{"compound": "Mg5CdZn2O8", "space_group": "No. 123", "system": "at 10 GPa", "method": "r2SCAN+D3(BJ)", "theoretical energy gap [eV]": 1.70}
{"compound": "CaGaAlSe4", "space_group": "No. 63", "method": "TM", "remark": "doubtful", "orientationally averaged effective hole mass (harmonic average) [m0]": 1.213}
{"compound": "InAlGa2As2Sb2", "space_group": "No. 6", "method": "hybrid DFT (HSE06)", "orientationally averaged effective hole mass (harmonic average) [m0]": 0.142, "formation energy referenced to the Pm phases of InGa3As2Sb2 and InAl3As2Sb2 [meV atom⁻¹]": 1.382}
{"compound": "SrPbHgO2ICl", "space_group": "Cm", "method": "DFT (r2SCAN)", "lowest optical phonon frequency at Γ (imaginary shown as negative) [1/cm]": 52.72}